r2SCAN on HSE06 geometries run on h-BN in P6₃/mmc, No. 194, B vacancy defect neighboring H in an interstitial position, at the measured lattice, charge 0, spin 1, about C2v symmetry, nucleus: B with 3 N at 1.40 to 1.45 Å, 1.4 Å from the atom with the most spin, mean of 2 alike, the lower in isotropic coupling's size of 2 such (remark: in a test radical the isotropic part was over 25% off the all-electron value) finished: ¹¹B Fermi contact term A_iso = -9.73 MHz, ¹¹B anisotropic hyperfine constant b (A∥ = a + 2b) = 3.34 MHz
HSE06 run on diamond cubic Si in Fd-3m, B on Si's site next to Pt on Si's site, charge 0, spin 1/2, about C3v symmetry, nucleus: B with 3 Si at 2.06 to 2.07 Å and 1 Pt at 2.16 Å, part of the defect and with the most spin (remark: in a test radical the isotropic part was over 25% off the all-electron value) finished: ¹¹B Fermi contact term A_iso = 24.0 MHz, ¹¹B anisotropic hyperfine constant b (A∥ = a + 2b) = 16.5 MHz